1. gaseous TaH2F2⁺, singlet, cation of: difluorodihydridotantalum: ωB97X-D3(BJ) zero-point energy 0.509 eV, lowest harmonic wavenumber 178 cm-1, highest harmonic wavenumber 2061 cm-1
2. gaseous Al(NH2)⁺, doublet, cation of: amidoaluminium: ωB97X-D3(BJ) zero-point energy 0.659 eV
3. gaseous MgO⁻, doublet, anion of: magnesium monoxide: ωB97X-D3(BJ) zero-point energy 0.045 eV, harmonic wavenumber 719 cm-1
4. gaseous Ta(SH)3⁺, doublet, cation of: tris(sulfanyl)tantalum: ωB97X-D3(BJ) zero-point energy 0.720 eV, lowest harmonic wavenumber 60 cm-1, highest harmonic wavenumber 2665 cm-1
5. gaseous GeClBr⁻, doublet, anion of: bromochlorogermylene: ωB97X-D3(BJ) zero-point energy 0.040 eV
6. gaseous MeNH2⁺, doublet, cation of: methylamine: ωB97X-D3(BJ) zero-point energy 1.682 eV, lowest harmonic wavenumber 71 cm-1, highest harmonic wavenumber 3580 cm-1
7. gaseous InH2(NHMe)⁻, doublet, anion of: dihydrido(methylamido)indium: ωB97X-D3(BJ) zero-point energy 1.716 eV
8. gaseous TiCpH⁺, doublet, cation of: (cyclopentadienyl)hydridotitanium: ωB97X-D3(BJ) zero-point energy 2.459 eV
9. gaseous ZnCl2(NCMe), name: (acetonitrile)dichlorozinc: ωB97X-D3(BJ) zero-point energy 1.346 eV
10. gaseous CdMe2⁺, doublet, cation of: dimethylcadmium: ωB97X-D3(BJ) zero-point energy 1.871 eV
11. gaseous Ru(CO)2(PMe3)⁻, doublet, anion of: dicarbonyl(trimethylphosphine)ruthenium: ωB97X-D3(BJ) zero-point energy 3.555 eV
12. gaseous SiF2(OiPr), name: difluoro(isopropoxo)silicon: ωB97X-D3(BJ) zero-point energy 2.869 eV
13. gaseous GaMe2(tBu)⁺, doublet, cation of: (tert-butyl)dimethylgallium: ωB97X-D3(BJ) zero-point energy 5.242 eV
14. gaseous W(C6H6)2, name: bis(benzene)tungsten: ωB97X-D3(BJ) zero-point energy 5.572 eV
15. gaseous MnI(CO)⁺, sextet, cation of: carbonyliodomanganese: ωB97X-D3(BJ) zero-point energy 0.216 eV, lowest harmonic wavenumber 30 cm-1, highest harmonic wavenumber 2364 cm-1
16. gaseous VO(OH)3⁻, doublet, anion of: trihydroxooxovanadium: ωB97X-D3(BJ) zero-point energy 1.159 eV, lowest harmonic wavenumber 113 cm-1, highest harmonic wavenumber 3895 cm-1